First-principles data

SrCa3As2 [Immm] by SCAN+rVV10 -> E_mix (ref. Sr2As and Ca2As, both I4/mmm) 60.12 meV per atom